Simulation summary

Within r2SCAN, tetragonal Ti₂Ni₂RhPtAl₂ (space group P4̄m2) is found to have a total magnetic moment per atom of 0.00 Bohr magnetons per atom.
Within r2SCAN, cubic MnNiCuZn (space group F4̄3m) is found to have a total magnetic moment per atom of 1.07 Bohr magnetons per atom.